InGaN2 (P3m1), at 6 GPa by DFT (PBEsol) → volume 12.9 Å³/atom
Hf2Ta3WC6 (C2), -2% uniaxial strain along [100] by DFT (PBE) → density of states within about 0.4 eV of the Fermi energy 0.292 states/eV per atom, energy relative to the unstrained structure 7.262 meV per atom, uniaxial tensile stress (negative in compression) -9.688 GPa
Li2BiNbO6 (R3), uniaxial [0001] strain of +1.5%, laterally clamped by DFT (PBEsol) (remark: doubtful) → hole effective mass mh* harmonically averaged over directions 2.466 m_0
Ge3Si2C7 (Cm), +1.2% biaxial strain in the (100) plane by r2SCAN meta-GGA → density of states within about 0.4 eV of the Fermi energy 0.171 states/eV per atom
HfTa2Fe (P4/mmm) by DFT-LDA → volume 16.1 Å³/atom
PbBi (Pm-3m) by PBE+D3 → density of states within about 0.2 eV of the Fermi energy 0.598 states/eV per atom, average Fermi velocity 11.77 10⁵ m/s
BaSrAl7Ge (P4mm), +3% biaxial strain in the (001) plane by DFT (PBE) → volume 23.9 Å³/atom
beta-Ag2Te (P21/c), +0.8% biaxial strain in the (010) plane by r2SCAN meta-GGA → energy relative to the unstrained structure 0.887 meV per atom, average of the two in-plane principal stresses (tension taken as positive) 0.775 GPa
Zr2AgC (P63/mmc), +1% (0001) biaxial strain by DFT-LDA → density of states within about 0.2 eV of the Fermi energy 0.873 states/eV per atom
TaGe2Sb (P3m1), same cell size and shape as VGe2Sb by rev-vdW-DF2 → density of states within about 0.4 eV of the Fermi energy 0.575 states/eV per atom
In2GaSb3 (P3m1), +1.5% (10-10) biaxial strain by DFT (PBEsol) → density of states within about 0.2 eV of the Fermi energy 0.039 states/eV per atom, energy relative to the unstrained structure 3.676 meV per atom, average of the two in-plane principal stresses (tension taken as positive) 1.218 GPa
Pt2Si3 (P63/mmc) by DFT (PBEsol) → enthalpy of formation -0.59 eV/atom